First-principles data

formula & symmetry & system & functional & remark & surface energy [J/m²] \\
\hline
intermetallic MnBe (110) surface & Pm-3m, no. 221 & - & r2SCAN & - & 2.50 \\
NbSi2N4 (0001) surface & P63/mmc, no. 194 & - & r2SCAN & - & 0.06 \\
intermetallic LaCo4Ru (130) surface & Cmmm, no. 65 & - & PBEsol & - & 1.94 \\
intermetallic ScCoPdIn (112) surface & P4/nmm, no. 129 & - & r2SCAN+rVV10 & - & 1.76 \\
nickel nitride Ni5N & I4/m, no. 87 & (110) surface plane, no spin & r2SCAN & - & 2.11 \\
Si5C2O14 (103) surface & P-4n2, no. 118 & - & r2SCAN & - & 0.97 \\
Ti2TaO2N3 & Cmcm & (100) surface & r2SCAN & - & 1.14 \\
yttrium zirconium oxide YZr4O9 & P1, no. 1 & (1-11) surface plane & r2SCAN & may be polar & 1.10 \\
NaRaP & P-62m & (11-22) surface & r2SCAN & perhaps lowered by a distortion & 0.59 \\
cobalt iron nitride CoFe3N4 & P-43m, no. 215 & (331) surface plane & r2SCAN & - & 1.55 \\
ordered Cs0.875Li0.125Sn (110) surface & Pa-3, no. 205 & - & r2SCAN & perhaps lowered by a distortion & 0.27 \\
intermetallic LuScVFe3 (10-13) surface & P63mc, no. 186 & - & r2SCAN & - & 1.94 \\
VMgSiO4 (110) surface & Imma, no. 74 & - & r2SCAN & - & 1.63 \\
ordered GaSe0.75S0.25 (0001) surface & P3m1, no. 156 & - & r2SCAN+rVV10 & - & 0.13 \\
MgTi2CN2 & P-3m1 & (01-14) surface & r2SCAN & - & 1.39 \\
Ta2Co3Ni & R-3m & (10-17) surface & r2SCAN & - & 2.85 \\
titanium manganese hydride TiMnH & Pmma, no. 51 & (201) surface plane & r2SCAN & - & 1.75 \\
Nb6NiCu & Pm-3 & (110) surface & r2SCAN & - & 2.53 \\
Pb3CaOSe3 (221) surface & P4/mmm, no. 123 & - & r2SCAN+rVV10 & - & 0.18 \\
BeCN2 (102) surface & Pc, no. 7 & - & r2SCAN & may be polar & 1.21 \\
strontium iodide SrI2 & Fm-3m, no. 225 & (331) surface plane & r2SCAN & - & 0.16 \\
V4Fe2NiB7N7Br6Cl8 (001) surface & P1, no. 1 & - & r2SCAN+rVV10 & - & 0.11 \\
ZnSiN2 (10-14) surface & R-3m, no. 166 & - & r2SCAN & - & 0.64 \\
Cu2TbAg6K5F32 (10-1) surface & P2, no. 3 & - & r2SCAN & may be polar & 0.36 \\
indium bismuth antimonide In2BiSb & P2/m, no. 10 & (101) surface plane & r2SCAN+rVV10 & - & 0.44 \\
intermetallic NiPd2 (010) surface & Immm, no. 71 & - & r2SCAN & - & 1.89 \\
bismuth niobium rhenium oxide BiNbReO6 & P21/c, no. 14 & (010) surface plane & r2SCAN & - & 1.16 \\
Zr2TeBr2 (0001) surface & P63/mmc, no. 194 & - & r2SCAN+D4 & - & 0.10 \\
BaClF5 & I4/mcm & (100) surface & r2SCAN & - & 0.09 \\
CdNa4OF4 (001) surface & P42/m, no. 84 & - & r2SCAN & - & 0.47 \\
manganese chromium vanadium telluride MnCr2VTe6 & P-31c, no. 163 & (0001) surface plane & r2SCAN & - & 0.50 \\
tungsten manganese silicide W3MnSi8 & P4/mmm, no. 123 & (001) surface plane & r2SCAN & - & 2.42 \\